Calculated properties

ordered Zr0.5Ti0.5Si2 [P-1], (010) surface, 5.0 Å thick film; HSEsol; work function φ: 4.19 eV
Mn-Pt-Ni compound Mn3Pt2Ni5 [Pmmm], (110) surface, 8.4 Å thick film; HSE03 (remark: doubtful: the k-mesh, or the interpolation on it, may be too coarse); work function φ: 4.44 eV
BaCaZn, (110) film, about 11 Å thick, with Sr for the outermost Ba; HISS; work function φ: 2.83 eV
TaAu5 [C2/m], (110) surface, 11.1 Å film; PBEsol; work function φ: 5.06 eV
Sr-Mg-In compound Sr3MgIn [Cmcm], (001) surface, 11.5 Å thick film; TM; work function φ: 2.88 eV
SSeTa, two-dimensional (2D) nanosheet; r²SCAN (remark: doubtful); work function φ: 5.84 eV
Sr-Co-Ga compound SrCo2Ga2 [P4/nmm], (100) surface, 4.2 Å thick film; optB88-vdW; work function φ: 2.39 eV
scandium manganese arsenide Sc6MnAs2 [P-62m], (10-10) surface, 18.7 Å thick film; HSE06; work function φ: 2.86 eV
Co-Pt-Pd compound Co2PtPd [P4/mmm], (110) surface, 9.3 Å thick film; vdW-DF2; work function φ: 5.30 eV
CaTi2Ir3 [P4/mmm], (110) surface, 8.6 Å film; r²SCAN; work function φ: 3.97 eV
calcium iron silicide CaFe2Si2 [I4/mmm], (101) surface, 7.2 Å thick film; HSE12s (remark: doubtful); work function φ: 4.49 eV
YbFe2Ge2 [I4/mmm], (100) surface, 3.9 Å film; HSE06; work function φ: 4.33 eV